Simulation summary

When Ni on a lattice site (Ni_Sn) in gray tin (tin) (1 out of 32) is calculated with PBEsol (remark: doubtful), the substitution energy is 1.26 eV.

We ran HSE06 on a neutral Sb vacancy in Bi2Sb2Te3 [R-3m] (28-atom cell, from the pure elements) (remark: doubtful: it includes the strain energy of another functional's geometry) and found that its defect formation enthalpy ΔHf is 1.10 eV.

When a neutral vacancy on the Si sublattice (V_Si) (site 1 of 10) in SnSi10C [Pm] (48 atoms per supercell) is calculated with SOGGA11-X (remark: doubtful), the calculated largest spacing between adjacent energy levels near the Fermi level is 1.059 eV, the calculated energy gap between occupied and unoccupied states is 1.059 eV, the net spin magnetic moment per cell is 2 μB and the maximum local spin moment is 0.148 μB.

We ran SevenNet-0 (machine-learned potential) on Ga3PdNi2Mg3 [P-6] (remark: doubtful: it relaxed to a cell whose proportions differ from the given one's by over 8%) and found that its bulk elastic modulus is 86 GPa.

We ran r2SCAN on Ti2Zr2CaSr2BaO12 [R3m] (remark: doubtful: the cell and its end members may not have kept one structure) and found that its alloy formation enthalpy from the R3m parent compounds BaSr3Zr2Ti2O12 and BaCa3Zr2Ti2O12 is 0.861 meV/atom.

We ran r2SCAN on Zr6VGa2 [P-62m] (remark: doubtful: it relaxed to a cell whose proportions differ from the given one's by over 8%) and found that its calculated electronic band gap is 0.00 eV.

We ran HSE06 on LiAg2VS3Se [Cm] and found that its calculated electronic band gap is 1.60 eV.

We ran SOGGA on Cu substituting for Mn in V2MoMn [P4/mmm] (1 in 8) and found that its N(E) within ~0.4 eV of EF is 0.719 states/eV per atom.

When a neutral vacancy on the Cl sublattice (V_Cl) in RuCs2Cl2Br4 [I4/mmm] (36 atoms per supercell) is calculated with HSE06 (remark: doubtful), the calculated largest spacing between adjacent energy levels near the Fermi level is 0.698 eV.

We ran r2SCAN on a neutral N vacancy in Ti3ZnN2 [P63/mmc] (48-atom cell, from the pure elements) and found that its defect formation enthalpy ΔHf is 4.16 eV.

When Mo2V7 (100) [C2/m] (slab thickness = 13.5 Å) is calculated with r2SCAN+D3(BJ)-ATM, the N(E) within ~0.2 eV of EF is 1.207 states/eV per atom.

When CdZn5Se6 [Cm] is calculated with r2SCAN, the unit-cell edge length a is 15.08 Å, the b-axis lattice constant is 4.045 Å and the lattice parameter c is 9.686 Å.